DFT results

[rev-vdW-DF2] CH3O adsorbed on Ir(111) precovered with 1.9 (Cp) per nm², 1.61 nm² cell (remark: the layer has a lower arrangement that the search missed): d(O_ads–Ir_surf), shortest = 2.02 Å, internal C-H bond length of the adsorbate = 1.11 Å, internal C-O bond length of the adsorbate = 1.40 Å